DFT results

## hexagonal Mg3RhIn3 in P63/mmc, indium-site gallium, 1 in every 12 substituted
WC results
remark: doubtful: it includes the strain energy of another functional's geometry
substitution energy E_sub: 0.1 eV

## triclinic In5Ga3Se4S4 in P1, selenium-site antimony (site 2 of 4), 1 in every 8 substituted
r2SCAN+D3(BJ) results
remark: doubtful: it includes the strain energy of another functional's geometry
substitution energy E_sub: 2.1 eV

## tetragonal Ni9Zn2Sb in P4/mmm, antimony-site phosphorus, 1 in every 4 substituted
r²SCAN results
substitution energy E_sub: -0.5 eV

## rhombohedral HgZn2S3 in R3, sulfur-site tellurium (site 2 of 4), 1 in every 24 substituted
PBEsol results
substitution energy E_sub: 0.8 eV

## orthorhombic La2Ni3AlGe4 in C222, germanium-site silicon (site 1 of 3), 1 in every 12 substituted
HSE06 results
substitution energy E_sub: -0.2 eV

## M'-type yttrium tantalate, yttrium-site niobium, 1 in every 4 substituted
LDA results
remark: doubtful: it includes the strain energy of another functional's geometry
substitution energy E_sub: 5.8 eV

## monoclinic Cs4HCl2Br in P2/m, cesium-site rubidium (next to 2 Br, 3 Cl and 1 H), 1 in every 16 substituted
MACE-MPA-0 (machine-learned potential) results
substitution energy E_sub: 0.1 eV

## tetragonal Rb4Cl3Br in I4/mmm, rubidium-site potassium (next to 2 Br and 4 Cl), 1 in every 16 substituted
WC results
substitution energy E_sub: 0.1 eV

## tetragonal Ba3GaO5 in I4/mcm, oxygen-site fluorine (14-fold site), 1 in every 20 substituted
SevenNet-0 (machine-learned potential) results
substitution energy E_sub: -3.7 eV

## monoclinic LiSn2BiSe4 in P2/m, bismuth-site hafnium, 1 in every 4 substituted
HSE06 results
substitution energy E_sub: -2.5 eV

## B2 PdAl in Pm-3m, palladium-site antimony, 1 in every 16 substituted
PBEsol results
remark: doubtful
substitution energy E_sub: 3.4 eV

## monoclinic Ag3In in C2/m, indium-site tin, 1 in every 8 substituted
HSE06 results
substitution energy E_sub: 0.3 eV

## 6R-tantalum diselenide, tantalum-site cadmium (site 1 of 2), 1 in every 8 substituted
PET-MAD-S 1.6 (machine-learned potential) results
remark: doubtful: it includes the strain energy of another functional's geometry
substitution energy E_sub: 2.3 eV

## Ti6AuGa5 in Immm, Ta substituting for Ti (next to 2 Au, 6 Ga and 4 Ti), 1 in 18
PET-OMat-S (machine-learned potential) results
substitution energy E_sub: 0.6 eV

## trigonal In3Ga5Se5S3 in P3m1, selenium-site arsenic (site 5 of 5), 1 in every 15 substituted
rVV10 results
substitution energy E_sub: 1.7 eV

## monoclinic Sn2Ge3 in C2/m, germanium-site silicon (site 2 of 3), 1 in every 18 substituted
r²SCAN results
substitution energy E_sub: 0.2 eV